Computed values

Calculations on I4/mmm TiGa3(001) on Pm-3m KZnF3(100) with r2SCAN+rVV10 yield a shortest distance across of 2.14 Å and an interface dipole of 0.387 eV.

With HSE06+SOC, we obtain for MgS0.4375Te0.5625/MgTe on MgS0.25Te0.75(001) an electron barrier from the first layer into the second of 0.382 eV, a hole barrier from the first layer into the second of -0.191 eV, a computed first layer's gap of 2.83 eV and a computed second layer's gap of 3.02 eV.

With r2SCAN+rVV10, we obtain for a Fm-3m Pd(100)/Cmc2₁ K₂Se₃(110) junction, lattice match 3 a shortest distance across of 2.39 Å and an interface dipole of 1.08 eV.

With r2SCAN+rVV10, we obtain for an I4/mcm Pt₃Ge(112)/Fm-3m InTe(110) junction a work of separation of 2.01 J/m², a shortest distance across of 2.61 Å and a contact potential of 0.738 eV.

Calculations on P-6m2 MoP(10-11)/Cmcm InPO₄(001) with r2SCAN+rVV10 with HSE06 band edges (remark: this method failed a lab check: a barrier's change between two metals on one substrate) yield an electron barrier of 2.07 eV and a hole barrier of 2.46 eV.

With r2SCAN+rVV10, we obtain for Fm-3m ScAs(100) on P212121 BaSiO3(001) (remark: this method failed a lab check: work of separation) a work of separation of 0.767 J/m².

With r2SCAN+rVV10, we obtain for Pm-3m TiIr3(110) on C2/m SrBi2O4(100) a shortest distance across of 1.99 Å and an interface dipole of 2.26 eV.

Calculations on P63/mmc Zr(10-10) on I4/mcm Ir3Si(101) with r2SCAN+rVV10 yield a work of separation of 5.35 J/m², a shortest distance across of 2.51 Å and a contact potential of -1.35 eV.